Calculated properties

Crystal & Space group & System & Functional & Remark & Result \\
\hline
gaseous [In(iPr)3]2 & - & - & PBE0-D3(BJ) & - & dipole moment 0.02 D; HOMO energy -6.04 eV; calculated HOMO-LUMO gap 5.00 eV; zero-point energy 1462.7 kJ/mol; standard entropy at 298 K 847 J/(mol K); harmonic wavenumber of the strongest infrared band 3004 cm-1 \\
CH$_{2}$/Rh(111), clean surface & - & molecular adsorption, coverage 1.01 nm⁻² & r2SCAN+rVV10 & at best metastable, as a reacted form is lower in r2SCAN+rVV10 & shortest bond from adsorbate C to surface Rh 2.00 Å; shortest bond from adsorbate H to surface Rh 1.78 Å; largest change in C-H bond length on adsorption 0.128 Å \\
InGaZnO$_{4}$ (amorphous, low density, 4.75 g/cm³) & - & H atom (neighbours In at 1.80 Å (which has 4 O); nearest O at 2.76 and 2.79 Å) at interstitial H (charge -1; as H on metal; nearest metals In at 1.8 Å, Ga at 3.0 Å, Ga at 3.0 Å, In at 3.0 Å and Zn at 3.1 Å) & LAK on r2SCAN geometries & such values missed their lab check, which had only other elements; a learned potential made the glass; usually not the lowest form at this charge & quadrupole coupling C_Q of ²H 0.049 MHz; field-gradient asymmetry η 0.10 \\
ordered Hf$_{0.5}$Zr$_{0.5}$O$_{2}$ & #7 & Vac$_{Zr}$ center, spin-polarized, total moment 0 μB at charge state -2 and 1 μB at charge state -3, not the lowest-energy structure but a metastable one at charge state -3 & HSE06 & one charge is never the lowest (negative U) & mass-weighted displacement ΔQ between the charge states (-2/-3) 5.62 amu^½ Å; largest displacement of an atom between the charge states (-2/-3) 1.07 Å \\
SiCl3I adsorbed on Ni/Si-terminated NiSi(111) & - & - & RPBE//rev-vdW-DF2 & the same calculation in rev-vdW-DF2 missed its lab check & adsorption energy (negative if bound) 0.23 eV; formation energy (against HCl(g), SiH4(g), HI(g) and H2(g)) -2.39 eV \\
alpha-Al$_{2}$O$_{3}$ & #167 & Vac$_{Al}$–C$_{Al}$ center, charge +1, spin 3/2, about C1 symmetry, nucleus: O with 3 Al at 1.87 to 1.98 Å, with the most spin & PBEsol on HSE06 geometries & a state with opposed spins is lower; the ground state is unsure & isotropic ¹⁷O hyperfine coupling a -8.60 MHz; axial ¹⁷O hyperfine coupling b (A∥ = a + 2b) -28.9 MHz; quadrupole coupling eQVzz/h of ¹⁷O -7.90 MHz; net spin on the atom (in its Voronoi cell) 0.571 electrons \\
(2×1) Si(100) with one hydrogen atom chemisorbed on each atom of the surface dimers & - & etch step (*Si)2(*SiH)Si(OH) + H2O(g) → (*Si)(*SiH)Si(OH)2 + *SiH (H2O breaking the Si-Si back bond), 1.18 nm² supercell & transition-state theory on rev-vdW-DF2//r2SCAN+rVV10 & r2SCAN+rVV10 missed its lab check on barriers & log10 of the rate of crossing the barrier in s⁻¹ (from the gas at 1 Torr, per free site, 25 °C) -16.6; log10 of the rate of crossing the barrier in s⁻¹ (from the gas at 1 Torr, per free site, 250 °C) -8.8; log10 of the rate of crossing the barrier in s⁻¹ (from the gas at 1 Torr, per free site, 600 °C) -4.5; log10 of the rate constant of crossing the barrier in s⁻¹ (from the adsorbed state, 25 °C) -13.8; log10 of the rate constant of crossing the barrier in s⁻¹ (from the adsorbed state, 250 °C) -3.1; log10 of the rate constant of crossing the barrier in s⁻¹ (from the adsorbed state, 600 °C) 2.5 \\
HCl* + O* → OH* + Cl* on an Al/Co-terminated CoAl(110) slab & - & - & RPBE//rev-vdW-DF2 & - & activation barrier from the separately adsorbed reactants 0.18 eV \\
gas-phase dissociative ionization e⁻ + CuCp(OH) → Cu(OH)⁺ + Cp + 2 e⁻ & - & - & PBE0-D3(BJ)//ωB97X-D3(BJ) & not checked against measurements & thermochemical threshold energy at 0 K 11.33 eV \\
amorphous SiO2 with 4.1 OH per nm² & - & reaction O-[C4H12NSi]* + Mo(NtBu)2(NMe2)2 → O-Mo(NtBu)2(NMe2)* + [C4H12NSi]NMe2 (Mo(NtBu)2(NMe2)2 = bis(tert-butylimido)bis(dimethylamido)molybdenum) at a full inhibitor layer of bis(dimethylamino)dimethylsilane (bound by SiMe2(NMe2)2 + H* → SiC4H12N* + C2H7N; 2.1 per nm²), less one molecule per cell,, 1.45 nm² cell & HSE06-D3(BJ)//r2SCAN+rVV10 & not checked against measurements; one patch of a glass that a learned potential made; the reference layer relaxed to a lower form; the slab has a lower form & transition-state energy (relative to the separated reactants) 0.76 eV; activation barrier (from the adsorbed state) 1.76 eV; reaction energy (from the separated reactants to the adsorbed products) -0.36 eV; reaction energy (from the separated reactants to the separated products) 0.41 eV \\
reaction [PbCl$_{2}$(H$_{2}$O)](aq) ⇌ [PbCl$_{2}$(OH)]⁻(aq) + H⁺(aq) & - & - & ωB97M-V/C-PCM//B3LYP-D4 with no outer waters and a literature proton hydration energy & the same calculation in ωB97M-V/SMD missed its lab check & pKa at 25 °C 4.9 \\
one bromine atom incorporated on the silicon sublattice in the outermost plane of the silicon-terminated (111) face of CoSi$_{2}$ & - & relaxed Br position: off-site & RPBE on rescaled rev-vdW-DF2 geometries & the same calculation in rev-vdW-DF2 missed its lab check on pure metals; the thin clean slab is slightly more stable with its upper planes slid & substitution energy (Br taken from gaseous HBr minus ½ H2, Si returned to solid Si) 0.22 eV; segregation energy (from the like site 6.1 Å deep, negative if this site is favored) -3.49 eV \\